1. transition state in the aqueous cleavage of the Ga-O bond of Ga(OH)2(H2O)-OGa(OH)2(H2O) (a cluster model of Ga2O3) by water, 3 further explicit waters, in pure water, hydrolysis; at this point: Ga-O breaks: B3LYP-D4/C-PCM r(Ga–O_leaving) 2.584 Å, unsigned wavenumber of the imaginary mode 131 cm^-1
2. MoOBr2* → MoBr2* + O* on Mo(321): harmonic transition-state theory on optB88-vdW//rev-vdW-DF2 (remark: the same calculation in rev-vdW-DF2 missed its lab check on barriers; a pose with a barely broken bond is lower; further bonds break past the saddle) log10 of the rate constant of the forward reaction in s⁻¹ at 200 °C 10.1, log10 of the rate constant of the forward reaction in s⁻¹ at 300 °C 10.6, log10 of the rate constant of the forward reaction in s⁻¹ at 400 °C 11.0
3. Mo-doped β-Ga2O3 (C2/m, 2.5% of Ga sites substituted, 9.5×10²⁰ cm⁻³), periodically repeated neutral dopants, site with 6 O neighbors, r2SCAN lattice constants of the pristine host, no SOC: TASK on r2SCAN geometries (remark: not checked against measurements) dopant scattering strength for electrons 1.19 eV from the band edge at scattering vector 0.67 Å⁻¹, as rms matrix element times cell volume 35 eV Å³
4. Ga2O3 in the amorphous state, Ga atom (bonded to 4 O; 3.03 Å from the defect) at an O vacancy holding one H (charge +1; as H on metal; the missing O was bonded to 3 Ga; nearest metals Ga at 1.8 Å, Ga at 2.0 Å, Ga at 2.3 Å, Ga at 3.1 Å and Ga at 3.2 Å): DFT (r2SCAN) (remark: such values missed their lab check; a learned potential made the glass) ⁷¹Ga NMR quadrupolar coupling parameter C_Q 12.5 MHz, quadrupole asymmetry parameter η 0.64